{"formula": "Zr3Pd3Al2Ga", "sg": "Amm2", "case": "Amm2 order with 33% unlike pairs", "xc": "r2SCAN meta-GGA", "electronic density of states near the Fermi level (within about 0.4 eV) [states/eV per atom]": 0.450}